{"formula": "Te(10-10)/rhombohedral InSe(0001) interface", "xc": "r2SCAN+rVV10 with HSE06 band edges", "valence band lineup (Te measured from InSe) [eV]": 0.910, "conduction band lineup (Te measured from InSe) [eV]": 0.197}
{"formula": "Fe4N(100)/SrTiO3(100) Schottky contact", "xc": "r2SCAN+rVV10 with HSE06 band edges", "remark": "this method failed a lab check: a barrier's change between two metals on one substrate", "Schottky barrier Φ_n [eV]": 0.513, "Schottky barrier Φ_p [eV]": 2.82}